Computed values

Calculations on a surface Mo atom (bonded to 10 Mo, and to 2 Cl of the adsorbate; 0.1 Å above the adsorbate-free surface's top heavy atom) beside the adsorbed product of the step SiH2Cl* → SiH2* + Cl* (earlier: SiH2Cl2 dissociates at its bond to Cl) on clean Mo(110) surface (adsorbate coverage of 0.89 per nm²) with RPBE ΔSCF on r²SCAN+rVV10 geometries (remark: its lab check passed, but had no case like this; the product may have lower forms) yield a Mo 3d5/2 binding energy (referenced to the Fermi level, calibrated to one measured line) of 227.82 eV and an E_B(Mo 3d5/2) − E_B(substrate Mo 3d5/2) of -0.07 eV.